First-principles data

According to r2SCAN+U, olivine LiMnPO4 has a ΔG_OH* of 1.04 eV, an overpotential for water oxidation to O₂ of 0.87 V, a reaction free energy of the OH* → O* step of 2.10 eV and an abs(ΔG_O* − ΔG_OH* − 1.6 eV) of 0.50 eV. According to the study of a defect (r2SCAN, against HSE06's band edges, with one trapped carrier's self-interaction removed), Cu vacancy in Nd4Cu2O7 [C2/m] has a defect formation energy (DFE) with E_F at the center of the band gap, under defect-favoring growth conditions of -0.76 eV. At the r²SCAN level, the (112) surface of tetragonal Ni-Rh compound NiRh3 [No. 139] shows a WF of 4.99 eV. At the r2SCAN+rVV10 level, monoclinic Pb2ZnO2Cl2 [No. 12] shows an E_form of -1.50 eV per atom. At the r²SCAN level, tetragonal Y-Zr-In compound YZrIn6 [No. 123] shows an elongation of the Wulff shape of 1, a degree of flatness of the equilibrium particle shape of 1.01, a weighted surface energy of the Wulff shape of 0.64 J/m², a formation energy of a 5 nm nanoparticle of -0.286 eV per atom and a Wulff shape sphericity Ψ of 0.89. At the HSE06, as a correction to r2SCAN+rVV10 level, the (100) surface of monoclinic Zn2Ta2VO8 (zinc tantalum vanadium oxide) [No. 15] shows a HSE06 ionisation potential (IP) of 3.46 eV and a depth of the HSE06 conduction band edge below the vacuum level at the most stable surface of 1.37 eV. According to r²SCAN, tetragonal Nd-Ir-Pb compound Nd5Ir2Pb [No. 140] has a mean formation energy of a set of vacancies of 1.00 eV. At the r²SCAN level, the (21-30) surface of hexagonal Gd-Hg compound GdHg3 [No. 194] shows a WF of 3.98 eV. At the r2SCAN+rVV10 level, Sr2Hf3O8 [C2/m] shows a net magnetization of 0.00 Bohr magnetons per atom. According to r²SCAN, the (010) surface of orthorhombic Mn-Co-Al compound MnCo6Al5 [No. 65] has a surface energy of 2.11 J/m². At the r²SCAN level, the (101) surface of orthorhombic YPd4Si2 (yttrium palladium silicide) [No. 62] shows a WF of 4.19 eV. According to r2SCAN+U+rVV10, monoclinic MnGe2Se4 [No. 12] has a theoretical direct band gap of 1.02 eV. At the r²SCAN level, tetragonal Sc4Pb2C (scandium lead carbide) [No. 139] shows an E_form of -0.77 eV per atom. According to r²SCAN, the (111) surface of monoclinic Ca8Ta11NbO38 (calcium tantalum niobium oxide) [No. 3] has a surface energy of 1.08 J/m². According to r²SCAN, interstitial P in GdYO2 [P63/mmc] has a binding energy of an extra phosphorus atom to the host lattice of 0.01 eV, an effective volume of one added phosphorus atom of 8.4 Å3 and a ΔM_tot of the cell on adding one P atom of 0.32 Bohr magnetons. According to r2SCAN+rVV10, the (111) surface of Y3CdO [Pm-3m] has a WF of 3.88 eV.